Computed values

We ran r²SCAN+rVV10 on Mg₂Si (magnesium silicide) [Pnma] (external pressure of 8 GPa) and found that its density of states within about 0.4 eV of the Fermi level is 0.152 states/eV per atom.

When Ga₆PSb₅ [Pmmm] is calculated with PBEsol, the density of states within about 0.4 eV of the Fermi level is 0.485 states/eV per atom.

When URh₂Ga₂ [Fmmm] is calculated with HSE06, the density of states within about 0.4 eV of the Fermi level is 0.427 states/eV per atom and the largest spin moment on one atom is 2.609 μB.

We ran r²SCAN+rVV10 on ordered Sr₀.₂₅Ca₁.₇₅Ni [P1] (+4.5% isotropic strain within the (100) plane) and found that its density of states within about 0.4 eV of the Fermi level is 0.814 states/eV per atom.